We ran LDA on V2Pt3SSe9 (#156) and found that its net moment is 0.2 μB/atom. We ran LDA on CoNiO3 (R-3) (-1.5% biaxial strain in the (0001) plane) and found that its net moment is 0.0 μB/atom. When RuCoNi (#107) is calculated with PBE, the net moment is 0.4 μB/atom. We ran PBE+U on AgHgVF6 (#163) and found that its net moment is 0.2 μB/atom. We ran PBEsol on CrGa4 (#12) and found that its net moment is 0.0 μB/atom. We ran HSE06 on Ba2NdPaO6 (Fm-3m) and found that its net moment is 0.3 μB/atom. When Mn2IrCoGe2 (#187) ((0001)-plane biaxial strain: -2%) is calculated with PBEsol, the net moment is 1.0 μB/atom. When Fe2SnSi (P-6m2) is calculated with WC, the net moment is 0.6 μB/atom. We ran PBEsol on FeNiB2 (#38) and found that its net moment is 0.2 μB/atom. Measurements on Ni (Fm-3m) find a saturation moment per atom of 0.62 μB (fcc). When nickel (Ni) is calculated with PBEsol, the net moment is 0.6 μB/atom. We ran PBEsol on Co4Pt3Pd (#47) (P = 8 GPa) and found that its net moment is 1.1 μB/atom. We ran PBE on Co3Al (P-3m1) (remark: not the ground state) and found that its net moment is 1.0 μB/atom.